{"compound": "PtPdSn4", "space_group": "P4/mmm", "method": "r²SCAN", "density of states N(E) averaged over approximately EF ± 0.2 eV [states/eV per atom]": 0.326}
{"compound": "K5PdAgO2", "space_group": "P4/mmm", "system": "+2% strain applied along the [001] axis", "method": "M06-2X", "remark": "doubtful", "theoretical direct gap Eg,dir [eV]": 3.252}